DFT results

FeCoB$_{2}$ (Pmc2$_{1}$) was studied in PBE, where its volume per atom equals 7.9 Å3/atom.
Within HSEsol, Mn$_{2}$ZnS$_{3}$ (Immm) (+4.5% strain applied along the [001] axis) (remark: not the ground state) is found to have a largest single-site spin moment (m$_{max}$) of 4.357 Bohr magnetons.
PtPdSi$_{2}$ (Pmn2$_{1}$) (biaxially strained by -1% in the (001) plane) was studied in LDA, where its a-axis length equals 3.491 Å, its b lattice parameter equals 5.487 Å, its c lattice constant equals 6.018 Å, its mass density equals 10.30 g/cc, its average nearest-neighbour interatomic distance equals 2.409 Å and its minimum first-shell distance around Pd equals 2.403 Å.
Within PBE, Ti$_{4}$TeS$_{3}$ (P-6m2) is found to have a DOS near E$_{F}$ (about ±0.2 eV) of 0.626 states/eV per atom.
Within PBE, LuSi$_{2}$NbO$_{8}$ (I-4m2) (+3% biaxial strain in (001), no Poisson relaxation) is found to have a calculated minimum direct band gap of 2.374 eV.
LiZnPS$_{4}$ (I-4) (pressure: 1 GPa) was studied in PBEsol, where its calculated minimum direct band gap equals 2.992 eV.
Within MACE-MPA-0 (machine-learned potential), Ca2IrO4 (Cmce) is found to have a lowest optical-branch frequency at the BZ center (negative for an imaginary mode) of -121.8 cm^-1.
Within PBEsol, delafossite CuInO$_{2}$ (R-3m) is found to have a lowest optical-branch frequency at the BZ center (negative for an imaginary mode) of 125.1 cm^-1.